First-principles data

1. MgZnO (31.25% Mg)–Mg0.25Cd0.125Zn0.625O heterointerface on GaN(10−10): HSE06+SOC electron barrier from the first layer into the second layer -0.386 eV, calculated bandgap of the first layer 3.13 eV, calculated bandgap of the second layer 2.71 eV
2. BaMoO3(110) with a Li(110) overlayer: r2SCAN+rVV10 interface separation energy 1.65 J m⁻², smallest cross-interface atomic separation 1.82 Å, work function of the film minus that of the substrate -0.185 eV
3. NbSi3/amorphous ZrO2: DFT (r2SCAN) (remark: a learned potential made the glass; this method failed a lab check: effective work function on HfO₂) effective metal work function 3.90 eV
4. P4/nmm PbClF(001) on P-43m Cu3TaSe4(100): r2SCAN+rVV10 with HSE06 band edges hole barrier from the film into the substrate -2.80 eV, electron barrier from the substrate into the film -0.904 eV
5. R-3c Ga2O3(01-12) on P2/c YTaO4(001): r2SCAN+rVV10 with HSE06 band edges hole barrier from the film into the substrate -0.599 eV, electron barrier from the substrate into the film -1.60 eV
6. hexagonal Lu2Se in P63/mmc: DFT (r2SCAN) highest magnetic moment on any atom 0.20 μB, spontaneous magnetization 0.19 T, absolute DOS spin polarization at E_F 53 %, energetic preference for ferromagnetism over the lowest-lying alternative ordering 6 meV per magnetic atom
7. β-Ga2O3–β-AlIn0.25Ga0.75O3 heterointerface on β-Al0.5In0.5GaO3(010): a dielectric-dependent hybrid+SOC electron barrier from the first layer into the second layer 0.622 eV, calculated bandgap of the first layer 4.80 eV, calculated bandgap of the second layer 5.53 eV
8. K2HgO2(001) with an Ag(100) overlayer: r2SCAN+rVV10 (remark: this method failed a lab check: work of separation) interface separation energy 0.327 J m⁻²